DFT results

Q: What does HISS give for Nᵢ–Ti_Hf in monoclinic hafnium oxide [P2₁/c, monoclinic] (μ_tot(q = +1) = 0 μB, μ_tot(q = 0) = 1 μB, q = +1 in a metastable atomic configuration) (remark: a lower electronic state was found; one charge is never the lowest (negative U); such barriers missed their lab check, and real ones can be far lower)?
A: The classical capture barrier from the configuration-coordinate curves (electron capture at charge +1) is 2.38 eV and the Marcus capture barrier (electron capture at charge +1) is 1.63 eV.